r²SCAN+rVV10 predicts that the etch step (*O)3SiF + F(g) → (*O)2SiF2 + *O• (F• breaking the Si-O back bond, from the Si side) on (101) surface of α-cristobalite SiO2 with 4.9 F/nm² (1.63 nm^2 surface supercell) has a silicon-fluorine distance in the transition-state geometry, for the bond that forms of 2.15 Å, an interatomic Si-O distance in the activated complex (bond cleaved by the reaction) of 1.64 Å and an ω_imag at the TS, lower bound on its absolute value of 137 cm-1.
r²SCAN+rVV10 gives the etch step (*Si)3Si• + CHF3(g) → (*Si)3SiF + CHF2(g) (the dangling bond taking F from CHF3) on Si(111), with one F on each top Si atom (1.15 nm² cell) a silicon-fluorine distance in the transition-state geometry, for the bond that forms of 1.92 Å, an interatomic F-C distance in the activated complex (bond cleaved by the reaction) of 1.74 Å and an ω_imag at the TS, lower bound on its absolute value of 603 cm-1.